amorphous phase of InGaZnO4 (270 K/ps quench), O atom (of a hydroxyl; neighbours Zn at 2.09 Å (which has 4 O), In at 2.18 Å (5 O), In at 2.23 Å (5 O); H at 1.027 Å; 1.03 Å from the defect) at interstitial H (charge +1; as a hydroxyl; nearest metals In at 2.4 Å, In at 2.6 Å, Zn at 2.8 Å, Zn at 2.8 Å and Ga at 2.8 Å) / HSE06 on r2SCAN geometries (remark: such values missed their lab check; a learned potential made the glass; the sign means little, as η is near 1) / electric quadrupole coupling constant C_Q of the O-17 nucleus 3.42 MHz / quadrupolar asymmetry parameter η_Q 0.79